Computed values

Q: What does HSE06 ΔSCF on r²SCAN geometries give for a pair made of interstitial fluorine and hafnium-site lutetium in baddeleyite-type hafnium(IV) oxide (charge -2, atom: Lu with 7 O at 2.17 to 2.41 Å and 1 F at 2.44 Å, part of the defect) (remark: such values missed their lab check, which had only other elements)?
A: The core-level Lu 4d binding-energy shift (relative to Lu on Hf's site at charge -1) is 0.11 eV.